DFT results

formula  case  functional  remark  log10 of the fractional coverage of physisorbed or chemisorbed intact molecules in equilibrium with the gas at 250 °C, not counting reactions
amorphous SiO2 with 4.1 OH per nm²  tetrakis(dimethylamido)molybdenum adsorbed on a full inhibitor layer of (dimethylamino)trimethylsilane (bound by SiMe3(NMe2) + H* → SiC3H9* + C2H7N; 2.8 per nm²), less one molecule per cell,, 1.45 nm² cell, gas at 10 Pa  transition-state theory on optB88-vdW//r2SCAN+rVV10  not checked against measurements; one patch of a glass that a learned potential made; the slab has a lower form; with estimated vibrations  -6.4